First-principles data

r2SCAN with HSE06 band edges run on Ag2Ga2SeS3 (C2), Se vacancy finished: transition level ε(2+/0) measured from the VBM = 0.70 eV, transition level ε(2+/0) measured down from the CBM = 1.33 eV, transition level ε(0/−) measured from the VBM = 1.46 eV, transition level ε(0/−) measured down from the CBM = 0.57 eV, transition level ε(−/2−) measured from the VBM = 1.92 eV, transition level ε(−/2−) measured down from the CBM = 0.11 eV
DD-RSH-CAM run on TmOI (P4/nmm), H interstitial (remark: 4f levels left out) finished: transition level ε(+/−) measured from the VBM = 2.67 eV, transition level ε(+/−) measured down from the CBM = 2.31 eV
DD-RSH-CAM run on GaAlN2 (I-42d), N on Ga's site finished: transition level ε(2+/+) measured from the VBM = 1.51 eV, transition level ε(2+/+) measured down from the CBM = 3.36 eV, transition level ε(+/0) measured from the VBM = 2.64 eV, transition level ε(+/0) measured down from the CBM = 2.23 eV, transition level ε(0/−) measured from the VBM = 2.89 eV, transition level ε(0/−) measured down from the CBM = 1.98 eV
r2SCAN meta-GGA run on Si, Au–In complex (Au_Si–In_Si) (remark: at or just beyond a band edge in HSE06) finished: transition level ε(2+/+) measured from the VBM = -0.18 eV
PBE0 run on monoclinic ZrO2, Hf–Ti complex (Hf_Zr–Ti_Zr) finished: transition level ε(+/0) measured from the VBM = 0.68 eV, transition level ε(0/−) measured from the VBM = 4.08 eV, transition level ε(−/2−) measured from the VBM = 5.50 eV
HSE06 hybrid DFT run on SrLaMgTaO6 (Pc), Y on Sr's site (remark: further charges may be stable) finished: transition level ε(+/0) measured from the VBM = 5.16 eV, transition level ε(+/0) measured down from the CBM = 0.64 eV
r2SCAN+rVV10 with HSE06 band edges run on Ca5Al2Sb6 (Pbam), Al vacancy finished: transition level ε(+/0) measured from the VBM = 0.56 eV, transition level ε(+/0) measured down from the CBM = 0.07 eV
r2SCAN+rVV10 with HSE06 band edges run on wurtzite MgTe (P63mc), Sb on Te's site finished: transition level ε(0/−) measured from the VBM = 1.17 eV, transition level ε(0/−) measured down from the CBM = 2.21 eV
r2SCAN with HSE06 band edges run on stannite CuZn2InS4 (I-42m), Al-for-Zn substitution finished: transition level ε(+/0) measured from the VBM = 2.02 eV, transition level ε(+/0) measured down from the CBM = 0.03 eV
HSE06 hybrid DFT run on BiF5 (I4/m), F interstitial (remark: further charges may be stable) finished: transition level ε(+/−) measured from the VBM = 1.90 eV, transition level ε(+/−) measured down from the CBM = 2.22 eV
HSE06 hybrid DFT run on YMoB4 (Pbam), C-for-B substitution, Wyck. 4h, x/a = 0.11, y/b = 0.55, z/c = 0.5 finished: transition level ε(+/0) measured from the VBM = 0.53 eV, transition level ε(+/0) measured down from the CBM = 0.00 eV
r2SCAN with HSE06 band edges run on Sc2Se2S (C2/m), Se interstitial finished: transition level ε(2+/+) measured from the VBM = 0.08 eV, transition level ε(2+/+) measured down from the CBM = 1.45 eV, transition level ε(+/0) measured from the VBM = 0.12 eV, transition level ε(+/0) measured down from the CBM = 1.41 eV